Calculated properties

Magnesium on the titanium site neighboring magnesium on the titanium site in anatase titania [I41/amd] was studied in HSE06 (remark: the host may rearrange around Mg_Ti–Mg_Ti(-1)), where its net spin moment (charge -1) equals 1 μB.